Simulation summary

crystal; space group; system; functional; remark; result
Sc-In-Al compound Sc6InAl5; C2/m, #12; substitutional Si impurity at the Al site (site 3 of 3), 1 in 10; EV93; -; density of states within about 0.4 eV of the Fermi energy 0.634 states/eV per atom
Nb-Co-Al compound Nb3Co8Al; P3m1, #156; -; DFT (PBEsol); -; "density of states within about 0.4 eV of the Fermi energy 1.315 states/eV per atom; spin polarisation of the electronic states near the Fermi level -6.83 %; largest atomic spin magnetic moment 0.490 μB"
zirconium tungsten molybdenum sulfide (ZrWMo2S8); P3m1, #156; substitutional Bi impurity at the Mo site (site 2 of 2), 1 in 8; GFN1-xTB (tight binding); doubtful: it relaxed to a cell whose proportions differ from the given one's by over 8%; density of states within about 0.4 eV of the Fermi energy 0.213 states/eV per atom
LaScPt2; P4/mmm; -; DFT-LDA; -; density of states within about 0.4 eV of the Fermi energy 0.803 states/eV per atom
Ta2V2Si4AsP3; I4mm; -; GAM; -; "density of states within about 0.4 eV of the Fermi energy 0.256 states/eV per atom; enthalpy of mixing ΔH_mix from the P4mm end members TaVSi2As2 and TaVSi2P2 34.97 meV atom⁻¹"
lanthanum platinum arsenide (La2PtAs2); P6_3/mmc, #194; substitutional P impurity at the As site (6-fold site), 1 in 12; r²SCAN+D3(BJ); -; density of states within about 0.4 eV of the Fermi energy 0.219 states/eV per atom
Sc3VRu4; P4/mmm; Mg substituting for Sc (14-fold site), 1 in 12; mBEEF; -; density of states within about 0.4 eV of the Fermi energy 0.556 states/eV per atom
Nb-Cu-Al compound NbCu2Al; P4/mmm, #123; -; HSE06 hybrid DFT; -; density of states within about 0.4 eV of the Fermi energy 0.383 states/eV per atom
MgAu14Cu; P4/mmm; Zn substituting for Au (site 4 of 5), 1 in 28; DFT-LDA; -; density of states within about 0.4 eV of the Fermi energy 0.293 states/eV per atom
Sc-Pt compound ScPt7; Fm-3m, #225; neutral Pt-site vacancy (next to 12 Pt), 32-atom cell; DFT (PBEsol); -; density of states within about 0.4 eV of the Fermi energy 1.029 states/eV per atom
Ca-Pt-Ga compound Ca3Pt2Ga9; C2/m, #12; -; N12; -; density of states within about 0.4 eV of the Fermi energy 0.338 states/eV per atom
titanium niobium silicide (Ti5Nb5Si6); Amm2, #38; substitutional Mn impurity at the Nb site (next to 6 Nb, 5 Si and 4 Ti), 1 in 10; DFT (PBEsol); -; "density of states within about 0.4 eV of the Fermi energy 0.817 states/eV per atom; spin polarisation of the electronic states near the Fermi level -5.09 %; net spin magnetisation per cell 2.797 μB; largest atomic spin magnetic moment 2.552 μB"
Zn-Al compound Zn3Al; I4/mmm, #139; -; HSE12s; -; density of states within about 0.4 eV of the Fermi energy 0.260 states/eV per atom
Co2AlSi; Fm-3m; neutral Co-on-Al antisite, 32-atom cell; r²SCAN+rVV10; -; "density of states within about 0.4 eV of the Fermi energy 0.283 states/eV per atom; spin polarisation of the electronic states near the Fermi level 36.65 %; net spin magnetisation per cell 14 μB; largest atomic spin magnetic moment 2.212 μB"
Hf-Nb-In compound Hf2Nb2In; I4/mmm, #139; substitutional Ag impurity at the In site, 1 in 5; DFT-LDA; -; density of states within about 0.4 eV of the Fermi energy 0.931 states/eV per atom
tantalum nickel telluride (TaNi2Te2); Pnma, #62; -; DFT-LDA; -; density of states within about 0.4 eV of the Fermi energy 0.516 states/eV per atom